Compound; Symmetry; Theory; Plasma frequency ωp [eV]; Root mean square (RMS) electron velocity on the Fermi surface [×10⁵ m/s]; Product of electrical resistivity ρ and carrier mean free path λ [×10⁻¹⁶ Ω m²]; Smallest intraband plasma frequency [eV]; Plasma frequency along the direction where it is highest [eV]; Best-axis ρλ [×10⁻¹⁶ Ω m²]
Sr₂Pd₃PtZn₄; P4̄m2; r2SCAN; 3.52; 6.21; 27.3; 2.15; 4.04; 21.4